Computed values

compound & symmetry & system & measured & method & result \\
\hline
aluminium diboride & P6/mmm & +1% uniaxial strain along [0001] & - & HISS & lowest q = 0 optical phonon frequency ν$_{opt}$ (minus sign if imaginary) 304.3 cm⁻¹ \\
Pb$_{2}$Zn$_{2}$S$_{3}$Te & Pm & - & - & PBEsol & lowest q = 0 optical phonon frequency ν$_{opt}$ (minus sign if imaginary) 39.80 cm⁻¹ \\
Cd$_{3}$Zn$_{5}$S$_{5}$Se$_{3}$ & P3m1 & - & - & PET-OMat-S+D3(BJ) (machine-learned potential) & lowest q = 0 optical phonon frequency ν$_{opt}$ (minus sign if imaginary) 22.79 cm⁻¹ \\
CdSbSe3 & R-3 & - & - & MACE-MPA-0+D3(BJ) (machine-learned potential) & lowest q = 0 optical phonon frequency ν$_{opt}$ (minus sign if imaginary) 34.55 cm⁻¹ \\
CaTl$_{2}$Te$_{4}$ & Cccm & - & - & PBEsol & lowest q = 0 optical phonon frequency ν$_{opt}$ (minus sign if imaginary) 12.19 cm⁻¹ \\
V2MoSi2 & P4/mbm & - & - & MACE-MPA-0 (machine-learned potential) & lowest q = 0 optical phonon frequency ν$_{opt}$ (minus sign if imaginary) 122.7 cm⁻¹ \\
NaSnGaF$_{6}$ & P3 & - & - & rVV10 & lowest q = 0 optical phonon frequency ν$_{opt}$ (minus sign if imaginary) 71.71 cm⁻¹ \\
BaCa$_{4}$Cd & P4/mmm & -3% biaxial strain in the (001) plane & - & PBEsol & lowest q = 0 optical phonon frequency ν$_{opt}$ (minus sign if imaginary) 33.23 cm⁻¹ \\
bismuth sulfide chloride & P3m1 & on the lattice of BiSBr & - & SevenNet-0+D3(BJ) (machine-learned potential) & lowest q = 0 optical phonon frequency ν$_{opt}$ (minus sign if imaginary) 78.91 cm⁻¹ \\
Bi$_{3}$AsSe$_{6}$ & R3m & - & - & SevenNet-0+D3(BJ) (machine-learned potential) & lowest q = 0 optical phonon frequency ν$_{opt}$ (minus sign if imaginary) -46.01 cm⁻¹ \\
tetragonal calcium tungsten oxide & - & -2% uniaxial strain along [001] & unstrained CaWO4 (scheelite, I41/a): electronic permittivity = 3.65 (in the basal plane), refractive index = 1.918 (at 589 nm), size of the birefringence = 0.016 (at 589 nm, natural) & r2SCAN & lowest q = 0 optical phonon frequency ν$_{opt}$ (minus sign if imaginary) 89.06 cm⁻¹; average ε$_{∞}$ 3.641; long-wavelength refractive index n$_{∞}$ averaged over polarisation directions 1.908; optical anisotropy Δn (n$_{e}$ − n$_{o}$) 0.008 \\
Be$_{5}$STe$_{4}$ & Imm2 & - & - & PET-OMAD-S (machine-learned potential) & lowest q = 0 optical phonon frequency ν$_{opt}$ (minus sign if imaginary) 67.42 cm⁻¹ \\